Computed values

With r²SCAN, we obtain for an In atom (bonded to 5 O and 1 H; to 6 O without the defect; 2.16 Å from the defect) at an O vacancy holding two H (charge +2; as one H on metal and a hydroxyl; the missing O was bonded to 3 In and 1 Zn; nearest metals Zn at 1.7 Å, In at 2.2 Å, In at 2.3 Å, In at 2.5 Å and Zn at 3.0 Å) in glassy InGaZnO4 (remark: such values missed their lab check, which had only other elements; a learned potential made the glass) an indium-115 quadrupolar coupling C_Q of -198 MHz and an asymmetry parameter η of the electric field gradient tensor of 0.09.